DFT results

With rev-vdW-DF2, we obtain for the band of the N-C stretch of CH3 bonded to N (mixed with the C-C stretch of CH3 bonded to C; N-C stretch of CH2 bonded to C and N; 2 modes per cell) at the reacting site after the step N-H* + Hf(NEtMe)4 → N-Hf(NEtMe)3* + HNEtMe on 2×1-reconstructed (100) face of silicon with each row consisting of identically oriented NH2–Si–Si–H dimers (cell covering 1.2 square nanometres) (remark: not checked against measurements; the product may have lower forms) an absolute IR intensity A per cell (E-field perpendicular to the surface) of 6.9 km/mol.
Calculations on the band of the umbrella of CH3 bonded to Si (one mode per cell) at the reacting site after the step SiH3CH3(g) → SiH2CH3* + H* (at the two atoms of one dimer (bare Si and bare Si)) on clean Si0.5Ge0.5(001)-2×1 (2.5 nm² cell) with rev-vdW-DF2 (remark: not checked against measurements; the product may have lower forms) yield an absolute IR intensity A per cell (E-field perpendicular to the surface) of 0.5 km/mol.
Calculations on the band of the bend of OH bonded to Si (mixed with the Si-O stretch of OH bonded to Si; motion of the slab's own bonds; 2 modes per cell) at the reacting site before the step O-H* + HfBr4 → O-HfBr3* + HBr on α-cristobalite SiO2(101) with 4.9 single silanols per nm² (1.6 nm² cell) with GGA-PBEsol (remark: not checked against measurements) yield an absolute IR intensity A per cell (E-field perpendicular to the surface) of 23 km/mol.
With r2SCAN+rVV10, we obtain for the band of the antisymmetric deformation of CH3 bonded to C (4 modes per cell) at the reacting site after the step Ru(dmbd)(CO)3 → Ru(dmbd)(CO)2* + CO (dmbd = 2,3-dimethylbutadiene) on β-Si3N4(0001) with 6.0 NH2 and 6.0 NH per nm² (1.5 nm² cell) (remark: not checked against measurements; the product may have lower forms) an absolute IR intensity A per cell (E-field perpendicular to the surface) of 7.8 km/mol.
With rev-vdW-DF2, we obtain for the band of the antisymmetric deformation of CH3 bonded to Mo and Si (the higher in wavenumber of 2 such; 2 modes per cell) at the reacting site before the step Cl* + SiMe3* → SiMe3Cl (earlier: SiMe3Cl dissociates at its bond to Cl) on pristine Mo(110) slab (cell covering 1.1 square nanometres) (remark: not checked against measurements) an absolute IR intensity A per cell (E-field perpendicular to the surface) of 0.5 km/mol.
With r2SCAN+rVV10, we obtain for the band of the Si-Cl stretch of Cl bonded to Hf and Si (mixed with the symmetric Si-Cl stretch of Cl bonded to Si; skeletal bend at Si bonded to three Cl and O; one mode per cell) at the reacting site after the step SiCl4 → SiCl3* + Cl* on pristine m-HfO2(-111) surface (cell covering 1.3 square nanometres) (remark: not checked against measurements; the product may have lower forms) an absolute IR intensity A per cell (E-field perpendicular to the surface) of 0.4 km/mol.
With rev-vdW-DF2, we obtain for the band of the Ru-O stretch of O bonded to Mo and Ru (one mode per cell) at the reacting site after the step MoO2Cl2 → MoO2Cl* + Cl* on Ru(0001), with a quarter layer of O in hcp hollows (2×2) (cell covering 1.0 square nanometres) (remark: not checked against measurements; the product may have lower forms) an absolute IR intensity A per cell (E-field perpendicular to the surface) of 0.7 km/mol.
With r2SCAN+rVV10, we obtain for the band of the bend of OH bonded to Ga (one mode per cell) at the reacting site after the step O-SnMe3* + H2O → O-SnMe2(OH)* + CH4 (earlier: SnMe4 binds at O-H and loses Me as CH4) on a-InGaZnO4 surface at a coverage of 6.9 OH/nm² (cell covering 1.2 square nanometres) (remark: not checked against measurements; one small patch, and a learned potential made the glass; the product may have lower forms) an absolute IR intensity A per cell (E-field perpendicular to the surface) of 10 km/mol.
With GGA-PBEsol, we obtain for the band of the Si-O stretch of O bonded to two Al and Si (mixed with the bend of OH bonded to two Al; skeletal bend at Si bonded to three C and O; one mode per cell) at the reacting site before the step O-SiMe3* + TiCl4 → O-TiCl3* + SiMe3Cl (earlier: SiMe3(NMe2) binds at O-H and loses NMe2 as HNMe2) on α-Al2O3(0001) (hydroxylated, bridging OH: 15.3 nm⁻²) (cell covering 1.4 square nanometres) (remark: not checked against measurements) an absolute IR intensity A per cell (E-field perpendicular to the surface) of 86 km/mol.